Relaxed structures from a DFT study of a P vacancy near the interface of HfO2 on In-terminated InP(001)

They can include metastable forms and reference structures, such as a clean host or a free molecule. Learned potentials proposed many of the starting structures, and made any amorphous part.

A periodic cell (H2Hf40In48O91P39, charge -1), relaxed in HSE06:
220
Lattice="11.8136 0 0 0 11.8136 0 -0.8021 0.7051 27.9106" pbc="T T T"
O 1.337 1.639 0.213
In 9.174 5.561 0.158
H 9.562 10.533 0.229
In 11.741 8.837 0.278
In 5.234 9.403 0.306
In 8.745 0.194 0.682
In 11.58 3.141 0.823
In 2.711 0.188 1.2
P 7.208 4.475 1.459
P 10.064 7.465 1.599
P 4.021 7.597 1.591
P 1.329 4.867 1.75
P 6.917 10.574 1.807
P 4.337 1.913 1.916
P 1.073 10.37 2.048
P 10.028 1.729 2.199
In 5.998 6.397 2.847
In 8.109 8.6 2.963
In 2.743 3.421 3.29
In 11.5 6.094 3.272
In 5.591 0.179 3.42
In 8.428 3.271 3.394
In 2.716 8.921 3.379
In 11.425 11.889 3.518
P 4.392 4.91 4.605
P 9.774 10.258 4.633
P 1.242 1.716 4.721
P 7.058 1.686 4.841
P 9.821 4.867 4.825
P 1.142 7.542 4.803
P 4.263 10.343 4.87
In 11.432 3.217 6.134
In 5.574 3.266 6.184
In 2.748 6.121 6.179
In 11.41 9.044 6.186
In 8.559 11.905 6.181
In 2.687 11.963 6.2
In 8.182 6.479 6.272
In 5.956 8.703 6.276
P 10.042 1.628 7.623
P 4.109 1.728 7.632
P 1.175 4.647 7.594
P 1.118 10.534 7.646
P 7.039 4.66 7.735
P 4.131 7.585 7.739
P 10.003 7.585 7.718
P 7.111 10.496 7.726
In 5.594 12.029 9.047
In 8.557 3.116 9.085
In 2.595 3.173 9.099
In 11.513 6.096 9.109
In 2.59 9.062 9.136
In 5.535 6.076 9.235
In 8.6 9.061 9.222
In 11.497 11.997 9.172
P 4.114 10.579 10.53
P 7.077 1.624 10.569
P 1.147 1.725 10.616
P 10.038 4.594 10.558
P 1.115 7.585 10.645
P 3.98 4.644 10.682
P 7.091 7.553 10.651
P 10.106 10.461 10.722
In 5.525 3.09 11.948
In 5.579 9.097 11.99
In 8.534 11.924 12.046
In 2.664 12.054 11.997
In -0.266 3.256 12.107
In 8.574 6.018 12.081
In 2.496 6.138 12.211
In -0.332 8.917 12.301
P 9.994 1.691 13.42
P 6.982 4.525 13.418
P 4.097 7.722 13.513
P 1.308 10.554 13.502
P 4.148 1.652 13.57
P 7.036 10.487 13.555
P 9.98 7.33 13.729
P 0.946 4.77 13.767
In 2.831 3.44 14.733
In 11.341 11.864 14.688
In 8.296 2.898 14.821
In 5.606 6.139 14.76
In 8.397 8.884 14.984
In 5.765 12.109 15.029
In 2.976 9.404 15.057
O 10.172 10.185 15.166
O 3.987 5.078 15.587
In 11.008 6.004 15.768
O 7.19 1.506 15.912
O 9.469 4.305 15.865
O 7.057 7.175 15.873
O 4.472 10.649 16.003
H 2.168 8.924 16.496
O -0.402 7.935 16.724
O -0.222 11.826 16.748
O 2.516 3.076 16.785
Hf 10.703 9.858 17.043
O 0.951 5.646 17.125
O 8.604 9.044 17.139
Hf 3.113 5.106 17.417
O 5.051 1.156 17.625
O 6.991 3.618 17.707
Hf 8.923 4.08 17.767
O 6.806 11.242 17.788
O 9.093 2.038 17.901
O 10.261 5.739 17.886
O 2.991 7.105 17.851
Hf 7.181 7.413 17.855
Hf 4.827 10.863 17.944
O -0.06 2.81 17.956
Hf 7.086 1.521 18.148
Hf 3.386 2.023 18.244
Hf 0.971 7.551 18.217
O 4.388 3.865 18.342
O 5.81 8.816 18.258
O 0.597 9.546 18.319
O 9.744 11.114 18.319
Hf 10.905 1.072 18.381
O 5.477 6.327 18.388
O 2.923 11.789 18.419
Hf 0.067 4.544 18.788
O 7.849 5.607 18.904
Hf 8.089 10.186 19.038
O 2.039 4.825 19.195
Hf 5.983 4.563 19.438
Hf 4.241 7.671 19.419
O 8.498 7.98 19.386
O 3.975 9.781 19.531
O 9.921 4.156 19.587
O 0.43 11.885 19.612
Hf 1.859 10.441 19.673
O 6.286 2.584 19.846
O -0.222 6.84 19.849
O 2.129 8.187 19.939
O 7.703 12.273 19.893
Hf 9.511 6.319 19.987
O 3.081 2.467 20.16
O 10.388 1.485 20.511
O 4.137 5.613 20.511
O 6.787 9.819 20.639
O 9.471 10.144 20.618
O 4.998 12.108 20.698
O 0.305 4.056 20.773
Hf 2.31 4.293 21.159
O 0.538 9.892 21.338
Hf 10.944 11.467 21.261
Hf 6.75 1.404 21.412
O 4.841 7.997 21.37
Hf 4.959 10.212 21.44
Hf 10.233 3.29 21.46
O 6.492 5 21.47
O 2.825 11.089 21.494
O 9.297 5.222 21.71
Hf 1.002 7.793 21.723
Hf 3.382 1.258 21.777
O 8.236 2.745 22.043
Hf 8.195 9.902 22.146
O 1.972 2.677 22.316
Hf 5.01 6.124 22.327
O 1.826 5.971 22.356
O 5.006 2.104 22.54
O 8.191 7.986 22.524
O 6.72 11.414 22.626
O 0.422 12.256 22.619
O -0.449 7.718 22.945
O 9.678 11.184 22.857
O 2.302 8.757 22.968
O 3.928 4.526 23.081
O -0.62 3.364 23.224
Hf 7.866 4.609 23.165
Hf 1.618 10.678 23.265
O 4.638 10.166 23.428
O 2.715 0.739 23.749
O 6.517 6.051 23.847
Hf 0.749 2.061 23.91
O 4.031 6.795 24.117
O 9.087 5.939 24.313
O 8.023 9.847 24.288
O -0.058 10.013 24.316
Hf 4.626 3.008 24.428
O 6.574 3.259 24.353
Hf 2.219 5.67 24.404
Hf 8.042 7.744 24.502
O 8.971 3.445 24.59
Hf 6.234 10.895 24.635
O 2.187 3.59 24.678
O 10.826 0.894 24.761
O 0.176 5.894 24.807
O 5.989 8.453 24.802
Hf 3.738 8.79 24.803
Hf 9.879 10.79 24.833
O 5.195 0.9 24.938
Hf -0.114 8.035 24.92
O 2.459 10.361 25.114
Hf 10.427 4.666 25.203
O 1.958 7.599 25.26
O 7.947 12.036 25.278
O 9.794 8.57 25.382
Hf 7.849 2.145 25.636
Hf 5.497 6.527 25.712
O -0.069 3.208 25.825
Hf 3.374 12.089 25.776
O 1.422 1.226 25.894
O 4.967 4.595 25.966
O 4.813 10.436 26.127
O 3.71 2.387 26.404
O 7.356 6.84 26.383
Hf -0.618 1.202 26.647
O 4.155 7.713 26.623
Hf 1.848 3.273 26.658
O 2.201 5.234 26.686
O 10.675 11.068 26.779
O 9.419 2.031 26.975
O 0.224 8.213 27.07
O 9.857 5.023 27.156
O 6.742 2.226 27.316
In 2.026 7.18 27.5
O 3.072 11.658 27.749
In 5.14 3.452 27.836

A periodic cell (H2Hf40In48O91P39, charge -1), relaxed in HSE06:
220
Lattice="11.8136 0 0 0 11.8136 0 -0.8021 0.7051 27.9106" pbc="T T T"
In 9.131 5.503 0.136
O 1.31 1.635 0.224
In 0.03 8.813 0.296
In 5.231 9.33 0.267
In 8.761 0.515 0.721
In 11.672 3.248 0.843
In 2.754 0.194 1.186
H 9.982 10.642 1.33
P 7.166 4.525 1.439
P 10.158 7.413 1.558
P 4.073 7.551 1.589
P 6.994 10.679 1.594
P 1.415 4.934 1.786
P 4.343 1.95 1.889
P 1.125 10.392 2.053
P 10.135 1.886 2.271
In 9.038 9.489 2.52
In 6.146 6.541 3.105
In 5.674 0.217 3.334
In 2.781 3.439 3.331
In 11.553 6.117 3.315
In 2.796 8.924 3.334
In 8.418 3.387 3.377
In 11.576 0.201 3.526
P 4.366 4.885 4.654
P 9.974 10.456 4.727
P 7.081 1.739 4.801
P 1.319 1.775 4.77
P 9.843 4.918 4.841
P 1.215 7.576 4.801
P 4.357 10.367 4.802
In 11.451 3.26 6.148
In 8.553 0.198 6.203
In 5.563 3.271 6.197
In 2.764 6.102 6.205
In 8.17 6.541 6.234
In 6.012 8.707 6.241
In 11.517 9.042 6.222
In 2.776 11.967 6.183
P 10.072 1.671 7.643
P 1.178 4.672 7.631
P 4.144 1.725 7.663
P 7.067 4.683 7.707
P 4.162 7.612 7.717
P 10.028 7.611 7.696
P 7.139 10.526 7.702
P 1.188 10.569 7.652
In 2.615 3.184 9.103
In 8.57 3.158 9.087
In 11.517 6.129 9.123
In 2.634 9.071 9.139
In 5.632 12.033 9.065
In 5.562 6.096 9.209
In 8.628 9.089 9.201
In 11.531 12.014 9.169
P 4.144 10.588 10.543
P 7.106 1.647 10.574
P 1.166 1.741 10.623
P 10.049 4.62 10.57
P 1.139 7.607 10.647
P 7.116 7.574 10.633
P 4.006 4.665 10.671
P 10.131 10.479 10.716
In 5.538 3.105 11.943
In 5.601 9.096 11.991
In 8.558 11.939 12.044
In 2.679 12.061 11.998
In -0.256 3.271 12.108
In 8.575 6.036 12.081
In 2.512 6.145 12.203
In -0.317 8.929 12.299
P 10.01 1.702 13.43
P 6.988 4.537 13.421
P 4.11 7.726 13.513
P 7.055 10.495 13.55
P 1.317 10.566 13.504
P 4.162 1.664 13.565
P 9.988 7.339 13.729
P 0.958 4.784 13.765
In 2.835 3.442 14.727
In 11.351 11.87 14.697
In 8.298 2.901 14.818
In 5.601 6.136 14.767
In 8.4 8.886 14.981
In 5.769 12.107 15.018
In 2.977 9.402 15.052
O 10.178 10.19 15.167
O 3.981 5.079 15.598
In 10.997 6.001 15.768
O 7.186 1.511 15.911
O 9.468 4.308 15.874
O 7.059 7.169 15.875
O 4.468 10.655 15.996
H 2.174 8.926 16.495
O -0.415 7.93 16.727
O 2.501 3.07 16.779
O -0.223 11.825 16.758
Hf 10.695 9.858 17.044
O 0.928 5.634 17.133
O 8.595 9.046 17.138
Hf 3.087 5.094 17.417
O 5.034 1.155 17.63
O 6.974 3.618 17.704
Hf 8.905 4.082 17.771
O 6.792 11.241 17.776
O 9.083 2.041 17.905
O 10.243 5.741 17.906
O 2.969 7.094 17.852
Hf 7.168 7.409 17.854
Hf 4.812 10.862 17.937
O -0.058 2.801 17.974
Hf 7.073 1.519 18.138
Hf 3.364 2.015 18.242
Hf 0.951 7.541 18.223
O 5.794 8.813 18.247
O 4.365 3.857 18.345
O 0.582 9.538 18.322
O 9.728 11.117 18.31
Hf 10.893 1.068 18.387
O 5.464 6.323 18.386
O 2.905 11.782 18.417
Hf 0.046 4.538 18.8
O 7.83 5.601 18.913
Hf 8.075 10.185 19.024
O 2.016 4.82 19.207
Hf 5.962 4.555 19.433
Hf 4.225 7.664 19.41
O 8.486 7.976 19.381
O 3.96 9.774 19.526
O 9.902 4.14 19.589
O 0.414 11.878 19.622
Hf 1.843 10.432 19.674
O 6.274 2.577 19.842
O -0.238 6.839 19.864
O 2.114 8.182 19.94
O 7.684 12.264 19.885
Hf 9.488 6.315 19.996
O 3.055 2.459 20.16
O 10.37 1.473 20.519
O 4.12 5.608 20.501
O 6.774 9.807 20.626
O 9.462 10.142 20.605
O 4.975 12.096 20.688
O 0.277 4.051 20.79
Hf 2.286 4.278 21.17
O 0.517 9.882 21.343
Hf 10.927 11.454 21.268
Hf 6.723 1.384 21.401
O 4.831 7.985 21.362
Hf 4.947 10.203 21.429
Hf 10.214 3.277 21.462
O 6.466 4.973 21.469
O 2.8 11.078 21.497
O 9.267 5.193 21.708
Hf 0.976 7.779 21.716
Hf 3.345 1.243 21.772
O 8.216 2.715 22.057
Hf 8.188 9.877 22.128
O 1.928 2.653 22.317
Hf 4.987 6.113 22.312
O 1.801 5.963 22.356
O 4.97 2.081 22.531
O 8.202 7.954 22.486
O 6.705 11.387 22.616
O 0.398 12.239 22.64
O -0.473 7.704 22.938
O 9.664 11.158 22.864
O 2.279 8.749 22.967
O 3.877 4.509 23.059
Hf 7.834 4.573 23.159
O 11.141 3.343 23.255
Hf 1.597 10.662 23.276
O 4.604 10.159 23.412
O 2.707 0.742 23.762
O 6.506 6.045 23.825
Hf 0.714 2.033 23.932
O 4.02 6.783 24.091
O 6.517 3.252 24.303
O 9.069 5.89 24.293
O 8.016 9.801 24.259
O -0.072 9.992 24.34
Hf 4.566 2.992 24.406
Hf 2.206 5.649 24.404
Hf 8.04 7.704 24.467
Hf 6.224 10.834 24.62
O 8.911 3.396 24.652
O 2.129 3.565 24.675
O 10.802 0.851 24.801
O 0.157 5.86 24.798
O 5.98 8.45 24.77
Hf 3.709 8.775 24.778
Hf 9.853 10.743 24.846
Hf -0.123 8.001 24.915
O 5.229 0.891 24.953
O 2.443 10.351 25.117
Hf 10.409 4.624 25.182
O 1.951 7.565 25.237
O 7.912 11.951 25.304
O 9.78 8.527 25.362
Hf 7.723 2.079 25.571
Hf 5.485 6.529 25.684
O -0.127 3.154 25.849
Hf 3.383 12.076 25.779
O 1.393 1.184 25.922
O 4.895 4.61 25.896
O 4.797 10.407 26.102
O 3.681 2.377 26.372
O 7.349 6.828 26.352
O 4.147 7.711 26.593
Hf -0.662 1.158 26.687
Hf 1.818 3.242 26.66
O 2.169 5.204 26.692
O 10.55 11.035 26.837
O 9.285 1.837 27.015
O 0.249 8.2 27.033
O 9.872 5.008 27.149
O 6.699 2.34 27.254
In 2.039 7.166 27.512
O 3.119 11.653 27.75
In 5.101 3.542 27.808

A periodic cell (H2Hf40In48O91P39, charge -2, net moment 1 μB), relaxed in HSE06:
220
Lattice="11.8136 0 0 0 11.8136 0 -0.8021 0.7051 27.9106" pbc="T T T"
H 9.418 10.572 0.011
O 1.341 1.644 0.206
In 9.164 5.576 0.182
In 11.745 8.822 0.279
In 5.248 9.401 0.337
In 8.654 0.146 0.714
In 11.553 3.124 0.823
In 2.715 0.185 1.209
P 7.182 4.484 1.449
P 10.046 7.495 1.595
P 4.016 7.58 1.589
P 1.315 4.852 1.735
P 4.327 1.924 1.918
P 6.916 10.516 1.892
P 1.054 10.384 2.045
P 10.002 1.69 2.177
In 5.978 6.391 2.971
In 11.485 6.112 3.239
In 8.146 8.572 3.195
In 2.714 3.416 3.309
In 5.581 0.188 3.422
In 8.414 3.263 3.362
In 2.699 8.917 3.355
In 11.434 0.103 3.557
P 4.337 4.88 4.628
P 1.231 1.738 4.732
P 9.809 10.306 4.661
P 7.048 1.697 4.845
P 9.807 4.869 4.794
P 1.126 7.546 4.797
P 4.232 10.351 4.863
In 11.408 3.234 6.127
In 2.668 0.157 6.2
In 5.552 3.266 6.191
In 2.715 6.113 6.18
In 8.149 6.527 6.196
In 11.416 9.063 6.193
In 8.561 11.927 6.186
In 5.92 8.7 6.259
P 4.095 1.725 7.645
P 10.026 1.652 7.64
P 1.144 4.653 7.609
P 7.036 4.684 7.711
P 4.099 7.586 7.743
P 9.984 7.588 7.695
P 1.115 10.544 7.668
P 7.092 10.501 7.711
In 5.585 12.027 9.046
In 8.532 3.14 9.081
In 2.579 3.179 9.096
In 11.483 6.108 9.106
In 2.578 9.065 9.147
In 5.525 6.08 9.215
In 8.584 9.063 9.199
In 11.481 12.009 9.173
P 4.108 10.581 10.54
P 7.064 1.631 10.57
P 1.136 1.731 10.624
P 10.02 4.603 10.567
P 7.079 7.557 10.645
P 3.97 4.65 10.68
P 1.096 7.587 10.652
P 10.088 10.461 10.716
In 5.51 3.094 11.946
In 5.574 9.098 11.99
In 8.521 11.927 12.039
In 2.656 12.059 11.998
In -0.281 3.264 12.107
In 8.559 6.028 12.08
In 2.484 6.14 12.208
In -0.347 8.923 12.297
P 9.986 1.689 13.419
P 6.971 4.527 13.417
P 4.09 7.723 13.514
P 1.301 10.556 13.503
P 4.14 1.655 13.577
P 7.03 10.49 13.559
P 9.971 7.333 13.732
P 0.937 4.772 13.774
In 2.823 3.442 14.739
In 11.337 11.868 14.688
In 8.287 2.899 14.815
In 5.601 6.143 14.76
In 8.394 8.889 14.985
In 5.76 12.111 15.032
In 2.973 9.407 15.056
O 10.171 10.189 15.169
O 3.986 5.076 15.588
In 11.015 6.002 15.762
O 7.191 1.504 15.911
O 9.469 4.298 15.858
O 7.055 7.176 15.873
O 4.472 10.644 16.01
H 2.165 8.921 16.493
O -0.393 7.934 16.72
O -0.214 11.823 16.747
O 2.522 3.076 16.793
Hf 10.71 9.856 17.043
O 0.966 5.646 17.126
O 8.61 9.039 17.14
Hf 3.126 5.106 17.424
O 5.059 1.152 17.623
O 7.002 3.614 17.705
Hf 8.934 4.073 17.762
O 6.814 11.238 17.787
O 9.101 2.031 17.9
O 10.271 5.731 17.87
O 3.003 7.106 17.85
Hf 7.191 7.41 17.854
Hf 4.834 10.861 17.949
O -0.057 2.808 17.952
Hf 7.094 1.517 18.148
Hf 3.395 2.021 18.247
Hf 0.982 7.549 18.213
O 4.401 3.86 18.342
O 5.822 8.813 18.262
O 0.605 9.544 18.318
O 9.752 11.109 18.319
Hf 10.913 1.068 18.383
O 5.486 6.323 18.384
O 2.932 11.788 18.42
Hf 0.079 4.543 18.785
O 7.86 5.604 18.898
Hf 8.096 10.183 19.043
O 2.051 4.82 19.197
Hf 5.995 4.562 19.438
Hf 4.251 7.666 19.423
O 8.509 7.975 19.386
O 3.982 9.777 19.531
O 9.933 4.156 19.58
O 0.441 11.883 19.61
Hf 1.868 10.436 19.677
O 6.295 2.581 19.843
O -0.213 6.83 19.836
O 2.138 8.182 19.937
O 7.71 12.269 19.891
Hf 9.522 6.313 19.985
O 3.094 2.464 20.162
O 10.396 1.478 20.506
O 4.149 5.618 20.504
O 6.796 9.813 20.639
O 9.477 10.142 20.619
O 5.005 12.103 20.691
O 0.316 4.052 20.767
Hf 2.32 4.29 21.165
O 0.548 9.888 21.333
Hf 10.956 11.461 21.263
Hf 6.757 1.403 21.414
O 4.849 7.996 21.372
Hf 4.97 10.21 21.445
Hf 10.242 3.283 21.456
O 6.503 4.999 21.463
O 2.837 11.084 21.495
O 9.31 5.221 21.706
Hf 1.019 7.789 21.727
Hf 3.392 1.254 21.782
O 8.245 2.743 22.033
Hf 8.202 9.902 22.151
O 1.984 2.671 22.313
Hf 5.019 6.119 22.33
O 1.835 5.966 22.356
O 5.02 2.097 22.538
O 8.195 7.988 22.526
O 6.723 11.411 22.617
O 0.435 12.249 22.615
O -0.44 7.719 22.935
O 9.69 11.177 22.857
O 2.313 8.757 22.965
O 3.942 4.516 23.063
O -0.603 3.339 23.199
Hf 7.88 4.609 23.167
Hf 1.629 10.675 23.273
O 4.652 10.164 23.433
O 2.721 0.732 23.749
O 6.526 6.042 23.842
Hf 0.762 2.057 23.913
O 4.037 6.786 24.115
O 9.098 5.944 24.311
O 8.021 9.85 24.294
O -0.046 10.013 24.318
Hf 4.642 3.008 24.437
O 6.595 3.254 24.352
Hf 2.227 5.666 24.419
Hf 8.046 7.744 24.507
O 8.994 3.455 24.57
Hf 6.239 10.908 24.64
O 2.211 3.582 24.676
O 10.849 0.884 24.761
O 0.179 5.892 24.803
O 5.993 8.436 24.797
Hf 3.753 8.782 24.815
Hf 9.885 10.792 24.839
O 5.194 0.898 24.931
Hf -0.106 8.033 24.918
O 2.475 10.358 25.118
Hf 10.429 4.674 25.23
O 7.966 12.06 25.232
O 1.966 7.598 25.255
O 9.8 8.576 25.369
Hf 7.885 2.153 25.645
Hf 5.507 6.52 25.717
O -0.045 3.21 25.802
Hf 3.384 12.085 25.791
O 1.436 1.222 25.902
O 4.968 4.587 25.943
O 4.833 10.435 26.138
O 3.722 2.383 26.405
O 7.367 6.834 26.378
O 4.166 7.704 26.617
Hf -0.607 1.203 26.653
Hf 1.86 3.268 26.662
O 2.205 5.235 26.669
O 10.663 11.073 26.789
O 9.462 2.085 26.951
O 0.22 8.21 27.047
O 9.852 5.037 27.157
O 6.742 2.204 27.299
In 2.01 7.173 27.518
In 5.159 3.448 27.842
O 3.089 11.658 27.758

A periodic cell (H2Hf40In48O91P39, charge -3), relaxed in HSE06:
220
Lattice="11.8136 0 0 0 11.8136 0 -0.8021 0.7051 27.9106" pbc="T T T"
O 1.351 1.639 0.204
In 9.142 5.551 0.199
In 11.747 8.808 0.274
In 5.279 9.384 0.382
In 8.567 0.053 0.767
In 11.534 3.101 0.818
In 2.727 0.171 1.22
P 7.141 4.523 1.472
P 10.07 7.465 1.573
P 3.96 7.59 1.579
P 1.331 4.816 1.704
P 4.344 1.906 1.92
P 1.018 10.407 2.024
P 6.953 10.366 2.048
P 9.965 1.652 2.135
In 5.874 6.502 3.127
In 11.511 6.082 3.216
In 8.404 3.251 3.334
In 2.711 3.395 3.305
In 2.655 8.938 3.343
In 5.586 0.166 3.444
In 8.33 8.419 3.41
In 11.435 0.147 3.557
P 1.223 1.756 4.728
P 4.267 4.858 4.654
P 9.864 10.375 4.704
P 7.039 1.709 4.85
P 9.857 4.809 4.754
P 1.102 7.552 4.794
P 4.146 10.4 4.856
In 8.291 6.727 5.941
In 11.395 3.216 6.124
In 5.788 8.618 6.135
In 2.652 0.203 6.205
In 5.569 3.308 6.204
In 2.668 6.113 6.199
In 11.444 9.102 6.22
In 8.534 11.935 6.214
P 1.107 4.647 7.624
P 7.099 4.818 7.592
P 7.015 10.461 7.648
P 9.997 1.671 7.658
P 4.101 1.757 7.651
P 9.999 7.622 7.697
P 1.121 10.59 7.697
P 4.028 7.595 7.767
In 8.49 3.217 9.024
In 5.589 12.025 9.02
In 2.575 3.197 9.097
In 11.462 6.124 9.108
In 5.54 6.1 9.152
In 2.551 9.084 9.171
In 8.541 9.085 9.153
In 11.454 12.034 9.183
P 7.055 1.666 10.536
P 4.105 10.601 10.544
P 1.127 1.75 10.632
P 9.998 4.617 10.567
P 7.067 7.572 10.631
P 3.981 4.678 10.66
P 1.071 7.598 10.669
P 10.055 10.467 10.703
In 5.498 3.105 11.927
In 5.569 9.11 11.979
In 8.505 11.957 12.011
In 2.647 12.071 11.997
In -0.297 3.281 12.102
In 8.542 6.047 12.07
In 2.486 6.153 12.195
In 11.435 8.936 12.292
P 9.975 1.698 13.416
P 6.96 4.535 13.41
P 4.087 7.735 13.513
P 7.027 10.506 13.549
P 1.289 10.564 13.501
P 4.135 1.668 13.576
P 9.953 7.341 13.737
P 0.933 4.785 13.774
In 2.816 3.451 14.738
In 11.328 11.877 14.685
In 8.273 2.906 14.808
In 5.596 6.152 14.753
In 8.385 8.903 14.983
In 5.754 12.118 15.024
In 2.965 9.415 15.051
O 10.165 10.197 15.174
O 3.985 5.081 15.591
In 11.017 6.003 15.754
O 7.186 1.507 15.914
O 9.464 4.294 15.855
O 7.049 7.179 15.876
O 4.469 10.649 16.013
H 2.169 8.919 16.493
O -0.388 7.935 16.719
O -0.212 11.824 16.747
O 2.527 3.076 16.796
Hf 10.714 9.856 17.042
O 0.975 5.647 17.129
O 8.611 9.04 17.142
Hf 3.133 5.105 17.427
O 5.062 1.151 17.632
O 7.008 3.611 17.71
Hf 8.941 4.069 17.76
O 6.818 11.236 17.789
O 9.106 2.027 17.903
O 10.278 5.725 17.863
O 3.012 7.105 17.853
Hf 7.196 7.408 17.854
O -0.053 2.806 17.954
Hf 4.838 10.86 17.951
Hf 7.098 1.514 18.151
Hf 0.989 7.549 18.21
Hf 3.399 2.021 18.252
O 4.409 3.857 18.345
O 5.828 8.81 18.265
O 0.61 9.544 18.32
O 9.758 11.107 18.321
Hf 10.919 1.065 18.386
O 5.494 6.321 18.389
O 2.936 11.786 18.423
Hf 0.087 4.544 18.785
O 7.868 5.6 18.898
Hf 8.101 10.18 19.046
O 2.06 4.811 19.2
Hf 6.002 4.559 19.444
Hf 4.259 7.665 19.428
O 8.518 7.97 19.386
O 3.989 9.775 19.533
O 9.941 4.154 19.578
O 0.449 11.88 19.611
Hf 1.875 10.432 19.681
O 6.3 2.577 19.846
O -0.206 6.821 19.827
O 2.144 8.179 19.936
O 7.714 12.265 19.892
Hf 9.529 6.307 19.987
O 3.104 2.459 20.167
O 10.403 1.472 20.507
O 4.156 5.616 20.506
O 6.802 9.805 20.64
O 9.483 10.139 20.62
O 5.01 12.099 20.694
O 0.321 4.051 20.768
Hf 2.327 4.286 21.171
O 0.556 9.883 21.33
Hf 10.967 11.455 21.268
Hf 6.761 1.399 21.42
O 4.853 7.993 21.376
Hf 10.249 3.278 21.458
O 6.508 4.992 21.464
Hf 4.979 10.208 21.455
O 2.847 11.078 21.501
O 9.315 5.215 21.705
Hf 1.035 7.785 21.732
Hf 3.399 1.25 21.792
O 8.25 2.737 22.031
Hf 8.208 9.897 22.155
O 1.989 2.665 22.315
Hf 5.025 6.111 22.337
O 1.845 5.96 22.357
O 5.03 2.089 22.543
O 8.2 7.983 22.526
O 6.724 11.4 22.613
O 0.448 12.24 22.615
O -0.435 7.713 22.923
O 9.7 11.17 22.857
O 2.321 8.753 22.969
O 3.95 4.507 23.062
O -0.594 3.317 23.193
Hf 7.887 4.597 23.178
Hf 1.642 10.67 23.285
O 4.661 10.157 23.443
O 2.728 0.727 23.756
O 6.532 6.03 23.843
Hf 0.775 2.048 23.924
O 4.043 6.777 24.12
O 9.106 5.933 24.31
O 8.023 9.846 24.297
O -0.034 10.005 24.322
O 6.606 3.244 24.367
Hf 2.235 5.657 24.433
Hf 4.65 3.001 24.454
Hf 8.051 7.735 24.51
O 9 3.445 24.57
Hf 6.245 10.908 24.648
O 2.231 3.566 24.68
O 10.88 0.867 24.766
O 0.182 5.882 24.799
O 5.999 8.421 24.795
Hf 3.765 8.771 24.835
Hf 9.892 10.787 24.842
O 5.199 0.889 24.933
Hf -0.102 8.021 24.914
O 2.492 10.353 25.13
Hf 10.433 4.66 25.241
O 7.981 12.073 25.195
O 1.972 7.591 25.255
O 9.804 8.573 25.352
Hf 7.899 2.146 25.675
Hf 5.515 6.509 25.727
O -0.023 3.2 25.791
Hf 3.403 12.077 25.815
O 1.454 1.207 25.92
O 4.976 4.577 25.942
O 4.86 10.429 26.159
O 3.737 2.376 26.41
O 7.379 6.823 26.373
O 4.179 7.694 26.619
Hf -0.593 1.192 26.664
Hf 1.876 3.257 26.672
O 2.213 5.229 26.652
O 10.639 11.069 26.795
O 9.495 2.104 26.935
O 0.205 8.199 27.024
O 9.847 5.027 27.151
O 6.733 2.157 27.32
In 1.982 7.156 27.534
H 8.471 11.288 27.758
O 3.138 11.659 27.783
In 5.189 3.455 27.87
